PET-OMat-S (machine-learned potential) gives GaB3N2P2 (Amm2) a volume of 10.6 Å³ per atom.